First-principles data

| compound | symmetry | system | functional | remark | result | lab value |
|---|---|---|---|---|---|---|
| orthorhombic indium monosulfide | - | - | DD-r2SCANH | - | calculated energy gap 1.71 eV | band gap = 2.07 eV (β, orthorhombic, indirect) |
| MoSe3Te3Zr2 | Cm | - | DFT (LDA) | not the ground state | magnetization M 0.13 μ_B/atom | - |
| ordered Cs0.5K0.5LiSnS2 | Cm | - | r2SCAN+D3(BJ)-ATM | - | directional harmonic mean hole mass ⟨1/m_h*⟩⁻¹ 1.442 m_e | - |
| hafnium orthosilicate | I41/amd | -1% isotropic strain within the (100) plane | HSE06+BSE | - | energy of the lowest optically active exciton 6.598 eV; refractive index at λ = 589 nm from the Bethe–Salpeter equation 2.016 | - |
| In2Al3As3P2 | R3m | at 4.5 GPa | DFT-r2SCAN | without LO-TO splitting | top zone-centre optical mode 479 cm-1 | - |
| In2TeSe | R3m | - | HSE06+D3(BJ) | - | calculated smallest direct gap 0.791 eV | - |
| Ir7Ti | Fm-3m | +1% isotropic strain within the (001) plane | DFT-r2SCAN | - | crystallographic density D_x 20.09 g/cc; average nearest-neighbor distance 2.722 Å; shortest Ir–neighbor distance in the first coordination shell 2.722 Å; distance from iridium to the furthest atom in its first coordination sphere 2.747 Å; lattice strain Δd/d_0 of the (001) planes -0.809 % | - |
| ordered In0.8Al0.2P0.8Sb0.2 | Imm2 | - | r2SCAN+rVV10 | - | atomic volume 26.0 Å³ per atom | - |
| ordered Zr0.5Ti1.5N | Imma | - | DFT-PBEsol | - | lowest zone-centre optic mode frequency (negative when imaginary) 69.92 cm-1 | - |
| Bi6Ca3Hf2Zr | C2/m | - | DFT-r2SCAN | - | formation enthalpy -0.66 eV per atom | - |
| Cu2V | Immm | - | DFT-r2SCAN | - | electronic density of states near the Fermi level (within about 0.2 eV) 0.565 states/eV per atom; ⟨v_F⟩ 2.980 10⁵ m/s | - |
| CHfNbSb | P63mc | - | BEEF-vdW | - | formation enthalpy -0.60 eV per atom | - |
| AlNi2Pd | P4/mmm | -1.5% strain along [001], no Poisson relaxation | EAM (force field) | - | lowest zone-centre optic mode frequency (negative when imaginary) 126.9 cm-1 | - |
| PbSn2Ta9 | C2/m | -3.6% isotropic strain within the (100) plane | DFT-HSE06 | - | calculated energy gap 0.00 eV | - |
| SiV | P213 | same cell size and shape as WSi | DFT-HSE06 | - | electronic density of states near the Fermi level (within about 0.2 eV) 0.351 states/eV per atom | - |
| Ag2AlEu2 | Immm | - | PBEsol+U | - | magnetization M 2.89 μ_B/atom | - |